SiO2 on Si(111) (model 2), O atom (bonded to 2 Si at 1.61 to 1.63 Å with an angle of 142°; 3.0 Å from the defect's centre; 1.3 Å into the amorphous SiO2 from the interface) at a Si dangling bond (backed by three O) (charge 0; spin moment 1 μB; 1.2 Å into the amorphous SiO2 from the interface) in a stack / PBEsol ΔSCF on HSE06 geometries (remark: atoms' shifts narrowly missed their lab check; one small model of the interface) / ΔE_init(O 1s) relative to the mean binding energy inside defect-free a-SiO2: -0.06 eV / final-state contribution to the O 1s core-level shift relative to the mean line inside defect-free amorphous SiO2: -0.68 eV
a parallel bilayer of GaSe-type AlSe on ZrS2 in AbC BccB stacking, sites lettered from the bottom, anions in capitals, strained to a common lattice / HSE06 on r2SCAN+rVV10 geometries (remark: not checked against measurements) / calculated Eg: 1.33 eV
gas-phase dissociative ionization e⁻ + Nb(O)HEt2 → NbHEt2 + O⁺ + 2 e⁻ / PBE0-D3(BJ)//ωB97X-D3(BJ) (remark: not checked against measurements) / thermochemical reaction threshold ΔE(0 K): 21.35 eV
β-Si3N4(0001) with 6.0 NH2 and 6.0 NH per nm², reaction Ta-N-H* + Si2Cl6 → Ta-N-Si(SiCl3)Cl2* + HCl (next cycle's ligand exchange; following N-H* + TaCl5 → N-TaCl4* + HCl and then N-TaCl4* + NH3 → N-TaCl3(NH2)* + HCl and then N-TaCl3(NH2)* + NH3 → N-TaCl2(NH2)2* + HCl and then N-TaCl2(NH2)2* + NH3 → N-TaCl(NH2)3* + HCl and then N-TaCl(NH2)3* + NH3 → N-Ta(NH2)4* + HCl; the grafted Ta is bonded to one NH of the surface; SiCl3 = trichlorosilyl), 1.50 nm² cell / RPBE//r2SCAN+rVV10 (remark: r2SCAN+rVV10 missed its lab check on barriers; a higher saddle may lie on the way; other bonds change too) / reverse barrier from the adsorbed products: 0.78 eV / overall activation energy (maximum energy increase from any state to any later state, including desorption): 0.83 eV
W(110), with half a layer of O in threefold hollows (2×1), after adsorbing 7.1 Cl per nm², removal of one surface atom as WO2Cl2(g), 1.13 nm² cell / r2SCAN+rVV10 (remark: not checked against measurements; a rebuilt layer, which a real surface needn't reach; an upper bound) / ΔE_removal at the most favorable site found, with any ligands drawn from the surface: 4.35 eV
reaction Ni(Me-amd)2* → Ni(Me-amd)* + Me-amd* on Al/Ni-terminated NiAl(110) precovered with 4.9 CN per nm², 1.64 nm² cell, Me-amd: N,N'-dimethylacetamidinate / harmonic transition-state theory on rev-vdW-DF2 (remark: this method missed its lab check on clean surfaces' barriers; the saddle has no imaginary mode on a rigid slab; the barrier may be too low, as DFT didn't follow the whole path) / log10 of the forward rate coefficient in s⁻¹ at 200 °C: 5.8 / log10 of the forward rate coefficient in s⁻¹ at 300 °C: 7.1 / log10 of the forward rate coefficient in s⁻¹ at 400 °C: 8.0 / log10 of the reactive uptake coefficient at 300 °C, excluding site blocking by the layer: 0.0
a-GaZnO (Ga:Zn = 2:1), O atom (neighbours Ga at 1.89 Å (which has 4 O), Ga at 1.95 Å (5 O), Ga at 1.98 Å (5 O); 3.2 Å from the defect) at an O vacancy holding one H (charge 0; as H on metal; the missing O was bonded to 2 Ga and 1 Zn; nearest metals Zn at 1.7 Å, Ga at 1.8 Å, Ga at 2.2 Å, Zn at 3.8 Å and Zn at 3.8 Å) / DFT (r2SCAN) (remark: not checked against measurements; a learned potential made the glass; the structure isn't a minimum in HSE06; it may ionize in a larger cell; this form is never the stable one in HSE06) / oxygen-17 isotropic hyperfine coupling (HFC): -74.3 MHz / oxygen-17 principal hyperfine parameter A of smallest magnitude: -63.6 MHz / intermediate-magnitude ¹⁷O A-tensor principal component: -63.8 MHz / principal value of A(¹⁷O) with the largest magnitude: -95.4 MHz
gaseous PbF3, name: lead trifluoride / binary-encounter-Bethe (BEB) theory on Hartree-Fock orbitals with an ωB97M-V threshold (remark: this method missed its lab check; too low, as an outer core shell is left out) / peak electron-impact TICS: 5.83 Å²
cubic Sc2O3, Al_{Sc} defect, charge +1, C1 symmetry, atom: the defect's Al, with 5 O as neighbours / HSE06 at r2SCAN's lattice / Einstein wavenumber ν̃_E in the stiffest direction with the remaining atoms held fixed: 459 cm^-1
the reaction SiH4* + Cl* → SiH3* + HCl* on Si-terminated NiSi2(111) precovered with 9.5 Cl per nm², 1.15 nm² cell / harmonic transition-state theory on optB88-vdW//rev-vdW-DF2 (remark: the same calculation in rev-vdW-DF2 missed its lab check on clean surfaces' barriers; the surface itself rearranges; the barrier may be too high, as the path starts above the reactants' lowest state; the layer rearranges into a higher form than its reference, and a lower one may exist) / 200 °C forward rate constant per site at unit coverages, log10(k/s⁻¹): -21.9 / 300 °C forward rate constant per site at unit coverages, log10(k/s⁻¹): -16.3 / 400 °C forward rate constant per site at unit coverages, log10(k/s⁻¹): -12.4
gas-phase reaction Ni(allyl)Cp + SiH(CH3)3 → NiHCp + Si(CH2CHCH2)(CH3)3 / ωB97M-V//ωB97X-D3(BJ) (remark: not checked against measurements) / ΔH of reaction at 298 K: 83.3 kJ mol⁻¹ / Gibbs free energy change for the reaction at 100 °C and 1 bar: 64.6 kJ mol⁻¹ / Gibbs free energy change for the reaction at 200 °C and 1 bar: 59.9 kJ mol⁻¹ / Gibbs free energy change for the reaction at 300 °C and 1 bar: 55.3 kJ mol⁻¹ / Gibbs free energy change for the reaction at 400 °C and 1 bar: 50.7 kJ mol⁻¹
ordered Hf0.5Zr0.5O2 in No. 7, (V_{O} + H_{i}) complex, O site, CN = 1 Hf + 2 Zr, ⟨d⟩ = 2.11 Å, M = 1 μB (q = -2) and 0 μB (q = -3) / r2SCAN + one-dimensional multiphonon theory with HSE06 coupling (remark: one charge would lose its carrier to a band; such values missed their lab check badly, and real capture can be far faster) / direct multiphonon electron capture cross-section at room temperature, charge state -2: 1.2e-23 cm²
the reaction SiH3N(CH3)2* → SiH2N(CH3)2* + H* on Ni/Si-terminated NiSi(111) precovered with 3.5 N(CH3)2 per nm², 1.16 nm² cell / optB88-vdW//rev-vdW-DF2 (remark: the same calculation in rev-vdW-DF2 missed its lab check on clean surfaces' barriers; an adsorbed state may be short-lived; the barrier may be far too high, as the path may not begin at the reactant's lowest pose; getting through the layer probably has a higher barrier) / reaction barrier measured from the adsorbed reactant: 0.75 eV
a single Rh adatom at a close-packed step of V(110) / transition-state theory on r2SCAN+rVV10 with PBEsol's prefactor (remark: this method missed its lab check on barriers; the adatom is metastable, as it's lower once it enters or rearranges the surface; the program warned about an electronic state) / hop frequency per pathway on the terrace at 25 °C: 410000 s⁻¹ / hop frequency per pathway on the terrace at 100 °C: 8.7e+06 s⁻¹ / hop frequency per pathway on the terrace at 250 °C: 2.9e+08 s⁻¹ / hop frequency per pathway on the terrace at 400 °C: 2e+09 s⁻¹
H-terminated Ge(100)-(2×1) (one H on each dimer atom) after adsorption of 12.5 O per nm², reaction 1/2 O2(g) → O(surface), 1.28 nm² supercell / rev-vdW-DF2//r2SCAN+rVV10 (remark: r2SCAN+rVV10 missed its lab check on metals; a rebuilt layer, which a real surface needn't reach) / ΔEr averaged over coverage from 0 to this value: -2.64 eV / coverage-averaged reaction energy, 6.2 nm⁻² → this coverage: -2.66 eV
GaN, (Ge_{Ga} + Li_{Ga}) complex, charge +1, spin 1, about C1 symmetry, nucleus: Li with 4 N at 1.92 to 2.33 Å, part of the defect, 2.33 Å from the atom with the most spin / PBEsol on HSE06 geometries / isotropic HFCC of ⁷Li: -4.44 MHz / anisotropic ⁷Li hyperfine constant b (A∥ = a + 2b): -0.84 MHz / CQ(⁷Li): 0.25 MHz / spin-up minus spin-down electron count in the atom's Voronoi cell: 0.041 electrons
the reaction Si3H8* → SiH3SiH2* + SiH3* on Si-terminated tetragonal WSi2(112) precovered with 14.5 F per nm², 1.24 nm² cell / rev-vdW-DF2 (remark: this method missed its lab check on clean surfaces' barriers; the surface itself rearranges; the layer rearranges into a lower form than its reference; the layer has a lower arrangement that the search missed; counts from the reactant's rearranged layer; may include a further rebuilding of the surface; a lower path may have been missed; only an estimate, as no saddle converged) / reaction barrier measured from the adsorbed reactant: 2.46 eV
cubic ordered Ga0.75Al0.25P in No. 215, Ge_{Al} defect, alloy with an ordered atomic arrangement / hybrid DFT (HSE06) / Ge–P nearest-neighbour bond length for charge +1: 2.34 Å / off-center displacement of Ge (charge state +1): 0.00 Å
zinc-blende GaP in F-43m, Cd on Ga's site next to a vacancy of Ga, charge -2, atom: P with 2 Ga at 2.39 to 2.40 Å, 1 P at 2.45 Å and 1 Cd at 2.76 Å, 1.7 Å from the defect / DFT (r2SCAN) / ground-state q_Bader(P): -0.50 e / P Bader charge variation ΔQ with respect to the perfect lattice: 0.30 e
bare Si0.5Ge0.5(100), with buckled dimers (p(2×2)), F atom (bonded to Si of the surface) of reacted NF3 (split into FN (on Ge and Si), F (on Si) and F (on Ge)), coverage 0.82 per nm² / r2SCAN ΔSCF on r2SCAN+rVV10 geometries (remark: one random arrangement of the alloy; other products may be lower) / binding energy Eb of the fluorine 1s level with respect to the vacuum level of the surface without adsorbates (calibrated to one measured line): 690.35 eV
normal spinel Al2MgO4, Sb_{Mg} defect, atoms exchanged with reservoirs of the pure elements / r2SCAN with HSE06 band edges (remark: not checked against measurements) / ΔHf (EF = E_VBM + Eg/2): 6.80 eV / preferred defect charge q with the electron chemical potential at mid-gap: 1 e
a-InGaO (In:Ga = 1:5), Ga atom (bonded to 4 O at 1.81 to 1.94 Å), non-defective cell, melt-quench realization 5 / DFT (r2SCAN) (remark: such values missed their lab check; a learned potential made the glass) / ⁷¹Ga quadrupole coupling constant (C_Q): 24.5 MHz / asymmetry ηQ of the quadrupole coupling tensor: 0.28
α-PbO2-type TiO2 with 4 Sb for Ti and 1 Ti vacancy in 16 formula units, lowest-energy configuration found, zero stress, space group C2 / r2SCAN+rVV10 (remark: not checked against measurements; the α-PbO2-type cell's phonons weren't tested) / ⟨Ti–X⟩ bond length: 1.931 Å / effective coordination number of Ti: 5.2 / ⟨Sb–X⟩ bond length: 1.982 Å / effective coordination number of Sb: 5.9
CH3N(CH2)CH3(ads) on RuAl(110) with Al/Ru termination / optB88-vdW//rev-vdW-DF2 (remark: the same calculation in rev-vdW-DF2 missed its lab check) / formation energy w.r.t. CH4(g) + NH3(g) + H2(g): 1.97 eV